Calculated properties

| Formula | Space group | System | Functional | Density of states within about 0.4 eV of the Fermi energy [states/eV per atom] |
|---|---|---|---|---|
| PtAu4Ag | Cmc21 | neutral Ag-on-Au antisite (next to 3 Ag, 7 Au and 2 Pt), 36-atom cell | v2-sregTM | 0.348 |
| Sc9HfAl2 | P4/mmm | - | PBEsol | 1.276 |